We ran HSE06 on the (011) surface of TaNd3O7 in C222_1 (outermost layer O, subsurface O, O and 2 O, from the bulk band edges) (remark: 4f levels left out) and found that its EA is 1.77 eV.
We ran HSE06 on the (011) surface of SrAl2SiO3N2 in P212121 (ending in O over SrO, from the bulk band edges) and found that its EA is 0.99 eV.
When a F-on-O substitution in SrY2O4 (strontium yttrate) in Fd-3m is calculated with r2SCAN with HSE06 band edges (remark: further charges may be stable), the charge-state transition level (−/+) referenced to the VBM is 5.08 eV and the charge-state transition level (−/+) under the CBM is 0.19 eV.
We ran r2SCAN+U on the (010) surface of WNiLaNaO6 in P2_1/m (outermost layer a half-occupied layer of O, subsurface NaLaNiWO2, from the bulk band edges) and found that its EA is 3.10 eV.
When the complex formed by the O interstitial and a substitutional N dopant in Si (elemental silicon) is calculated with HSE06, the complex binding energy (positive if bound) for N_{Si}• + O_{i}× ⇌ (N_{Si}-O_{i})• is 0.79 eV, the complex binding energy (positive if bound) for N_{Si}× + O_{i}× ⇌ (N_{Si}-O_{i})× is 0.95 eV and the complex binding energy (positive if bound) for N_{Si}′ + O_{i}× ⇌ (N_{Si}-O_{i})′ is 0.91 eV.
When a Hf-on-Y substitution in YAG (yttrium aluminium garnet) (Δμ at the growth limit of lowest defect ΔHf) is calculated with r2SCAN with HSE06 band edges (remark: further charges may be stable), the defect formation enthalpy with the Fermi energy at midgap is -1.13 eV.
When the (100) surface of Zn2CdMg2Se5 in Imm2 (outermost layer Zn2CdMg2Se5, subsurface Zn2CdMg2Se5, from the bulk band edges) is calculated with r2SCAN+rVV10, the ionization potential is 5.91 eV.
When an Al-on-Be substitution in BeGeP2 in I-42d is calculated with HSE06 (remark: further charges may be stable), the charge-state transition level (0/+) referenced to the VBM is 1.57 eV and the charge-state transition level (0/+) under the CBM is 0.05 eV.